Q: What does r²SCAN give for Hf3ZrTc2 (space group P4/mmm)?
A: The V/N is 19 Å3/atom.

Task: estimate the r²SCAN result for GaHf6N3 (space group P21/m).
Answer: V/N 15 Å3/atom

Task: estimate the r²SCAN result for lanthanum dodecaboride (space group Fm-3m).
Answer: V/N 9 Å3/atom

Q: What does r²SCAN give for Ba2Zr2Si3O12 (space group P213)?
A: The V/N is 15 Å3/atom.